Simulation summary

When nitrogen on the oxygen site (N(O)) in rhombohedral ScGaO3 in No. 161 (16.7% N-doped) is calculated with mBJ (remark: doubtful), the calculated max. energy gap near EF is 3.296 eV. We ran DFT-PBEsol on monoclinic HfSnO4 (010) in No. 14 (film 7.2 angstroms in thickness) and found that its valence band maximum below the vacuum level is 7.75 eV. We ran DFT (LDA) on the (110) surface of MgLiSn in F-43m (9.0 Å film) and found that its work function Φ is 3.72 eV. When MgHgZn3S5 in R3m is calculated with PET-OMAD-S (machine-learned potential), the shear modulus (VRH average) is 24.36 GPa, the Young's modulus (Voigt–Reuss–Hill average) is 65.11 GPa, the second-order elastic constant C11 is 102.7 GPa, the second-order elastic constant C12 is 47.48 GPa, the second-order elastic constant C13 is 44.24 GPa and the second-order elastic constant C33 is 121.5 GPa. We ran rev-vdW-DF2 on orthorhombic GeSnO4 (010) in No. 65 (film 13.3 angstroms in thickness) and found that its valence band maximum below the vacuum level is 7.63 eV. When tetragonal Sn3Si in No. 115 is calculated with GFN1-xTB (tight binding), the average volume per atom is 30.6 Å^3/atom. We ran revPBE on cubic NiO (001) (film 12.6 angstroms in thickness) (remark: not the ground state; doubtful) and found that its magnetization M is 0.86 μB/atom. When monoclinic Al5InP3As3 (010) in No. 8 (film 6.0 angstroms in thickness) is calculated with DFT-PBEsol, the valence band maximum below the vacuum level is 5.49 eV. We ran DFT-PBEsol on the (110) surface of AuCuAl4 in Cmme (4.4 Å film) (remark: doubtful) and found that its density of states at the Fermi energy is 0.759 states/eV per atom. When trigonal In2GaSc3N6 in No. 157 is calculated with PET-OMAD-S (machine-learned potential), the average volume per atom is 14.0 Å^3/atom. We ran rev-vdW-DF2 on a sheet of SnGeBi4Te8 in C2/m (1 layer) and found that its average nearest-neighbor distance is 3.056 angstrom, its thickness d from the bottommost to the topmost atom is 11.22 angstrom, its lattice constant a is 4.372 angstrom and its lattice constant b is 7.588 angstrom. When rhombohedral Mg4CdSe5 (11-20) in No. 160 (film 6.4 angstroms in thickness) is calculated with AM05, the conduction band minimum below the vacuum level is 3.28 eV.